Simulation summary

Hf3SnSe8 (No. 164) / LDA / computed band gap 0.00 eV
Ga2Al3As5, (100) thin film, about 8 Å thick ({110} on the underlying cubic axes), with Sb for the outermost As / r2SCAN / computed band gap 0.84 eV
Ge4H, 2D sheet / PBE+D3(BJ) (remark: doubtful: the gap is so narrow that the bands may be crossed or inverted) / computed band gap 0.08 eV
B2NP, (11-20) thin film, about 7 Å thick (on the ordered crystal's own axes) / PBEsol (remark: doubtful: the gap is so narrow that the bands may be crossed or inverted) / computed band gap 0.09 eV